Zr4Nb4Sn3Ge (zirconium niobium tin germanide) (space group Amm2) | rVV10 (remark: doubtful: it includes the strain energy of another functional's geometry) | mixing energy relative to ZrNbSn and ZrNbGe in the I4/mmm structure 18.91 meV per atom